Simulation summary

## orthorhombic CoFe₃(101) surface [Immm], terminated by Fe over Fe and Co and, on the other side, terminated by Fe over Co
r²SCAN results
mean surface energy γ: 2.86 J/m²
average of the principal surface stresses (mean of both faces, tension positive): 2.4 N/m

## tetragonal Al₄Co₅Mn(100) surface [P4/mmm], terminated by MnAl₄ over 5 Co and, on the other side, terminated by 5 Co over MnAl₄
r²SCAN results
mean surface energy γ: 2.60 J/m²
average of the principal surface stresses (mean of both faces, tension positive): 2.2 N/m

## triclinic Eu₈In₃(001) surface [P1̄], terminated by half a plane of Eu over Eu and, on the other side, terminated by half a plane of Eu over 3 Eu
r²SCAN results
mean surface energy γ: 0.61 J/m²
average of the principal surface stresses (mean of both faces, tension positive): 0.5 N/m

## tetragonal Cu₂HfIn₂Pd₂Ti(101) surface [P4̄m2], terminated by 2 Cu over HfTi and, on the other side, terminated by 2 In over 2 Pd
r²SCAN results
mean surface energy γ: 1.65 J/m²
average of the principal surface stresses (mean of both faces, tension positive): 1.3 N/m

## tetragonal BeHgTe₂(101) surface [I4̄2d], terminated by half a plane of Te over Hg
r2SCAN+rVV10 results
mean surface energy γ: 0.55 J/m²
energy of occupied surface states above the valence band maximum: 0.39 eV
average of the principal surface stresses (mean of both faces, tension positive): 0.0 N/m

## tetragonal In₃La₄Zn(001) surface [P4/mmm], terminated by In over La, In, La and Zn and, on the other side, terminated by La over In, La and Zn
r²SCAN results
mean surface energy γ: 1.14 J/m²
average of the principal surface stresses (mean of both faces, tension positive): 0.5 N/m

## orthorhombic AgGaSeTe(110) surface [I2₁2₁2₁], terminated by Se over AgGa and, on the other side, terminated by AgGaTe₂ over Se
r2SCAN+rVV10 results
mean surface energy γ: 0.42 J/m²
average of the principal surface stresses (mean of both faces, tension positive): 0.7 N/m

## La15GdO24 [C2], (110) surface, ending in LaO2 over O and, on the other side, ending in La3O4 over LaO2
r²SCAN results
mean surface energy γ: 0.93 J/m²
energy of occupied surface states above the valence band maximum: 0.23 eV
depth of empty surface states below the conduction band minimum: 0.48 eV
average of the principal surface stresses (mean of both faces, tension positive): 0.3 N/m

## triclinic C₁₄H₆K₂O₁₈Tb₂(001) surface [P1̄], terminated by O over O and C and, on the other side, terminated by K over O
r2SCAN+rVV10 results
mean surface energy γ: 0.55 J/m²
energy of occupied surface states above the valence band maximum: 0.67 eV
average of the principal surface stresses (mean of both faces, tension positive): 0.4 N/m

## orthorhombic Si₁₁Yb₈(013) surface [Imm2], terminated by Si over Si and YbSi and, on the other side, terminated by Si over Yb and Si
r²SCAN results
mean surface energy γ: 1.27 J/m²
average of the principal surface stresses (mean of both faces, tension positive): 0.5 N/m

## hexagonal CdEuSn(101̄1) surface [P6₃mc], terminated by half a plane of Eu over Cd
r²SCAN results
mean surface energy γ: 0.88 J/m²
average of the principal surface stresses (mean of both faces, tension positive): 0.7 N/m

## hexagonal In₃Pd₂PtZr₃(112̄0) surface [P6̄2m], terminated by half a plane of In over Pd₂Pt and, on the other side, terminated by half a plane of In over In
r²SCAN results
mean surface energy γ: 1.80 J/m²
average of the principal surface stresses (mean of both faces, tension positive): 2.7 N/m

## tetragonal Cr₄Si₇Zr₄(210) surface [I4/mmm], terminated by Zr (out of ZrSi) over ZrSi₂ and, on the other side, terminated by Si (out of ZrSi) over ZrCr₂
r²SCAN results
mean surface energy γ: 2.21 J/m²
average of the principal surface stresses (mean of both faces, tension positive): 0.3 N/m

## tetragonal B₂Mo₃(110) surface [P4/mbm], terminated by Mo over 2 Mo and, on the other side, terminated by B over Mo₂B₂
r²SCAN results
mean surface energy γ: 3.20 J/m²
average of the principal surface stresses (mean of both faces, tension positive): 4.6 N/m

## cubic Fe₂NNb₄(110) surface [Fd3̄m], terminated by half a plane of Fe over 2 Nb and, on the other side, terminated by half a plane of Fe over Nb₃Fe₂N
r²SCAN results
mean surface energy γ: 2.69 J/m²
average of the principal surface stresses (mean of both faces, tension positive): 2.6 N/m

## tetragonal B₂PTa₅(101) surface [I4/mcm], terminated by half a plane of Ta over P and, on the other side, terminated by half a plane of Ta over B
r²SCAN results
mean surface energy γ: 3.33 J/m²
average of the principal surface stresses (mean of both faces, tension positive): 3.1 N/m